First-principles data

With HISS, we obtain for V_In defect in the interface region of Al<sub>2</sub>O<sub>3</sub> on In<sub>0.5</sub>Ga<sub>0.5</sub>As(110) (2.6 Å from interface 2 on the In<sub>0.5</sub>Ga<sub>0.5</sub>As side, lower In<sub>0.5</sub>Ga<sub>0.5</sub>As (110) abutting Al<sub>2</sub>O<sub>3</sub>, 4×As coordination) (remark: one site in one model; one charge is only metastable; the defect moves or rebonds away from this site; includes a wider rearrangement of the stack; the same calculation in HSE06 missed its lab check) a trap energy E<sub>T</sub> − E<sub>V</sub> for the +1/0 transition, with respect to the In<sub>0.5</sub>Ga<sub>0.5</sub>As valence band of 1.12 eV.